{"formula": "Mg2Co3Zn", "sg": "R-3m", "xc": "r2SCAN", "plasma energy [eV]": 4.99, "rms electron group velocity at EF [×10⁵ m/s]": 5.03, "electrical resistivity times electron MFP [×10⁻¹⁶ Ω m²]": 11.8, "minimum plasma frequency [eV]": 4.96, "maximum Drude plasma frequency [eV]": 5.05, "electrical resistivity times electron mean free path (ρ·λ) for transport along the best axis [×10⁻¹⁶ Ω m²]": 10.8}
{"formula": "MgY3N", "sg": "Pm-3m, no. 221", "xc": "r2SCAN", "V/N [Å3/atom]": 23.2}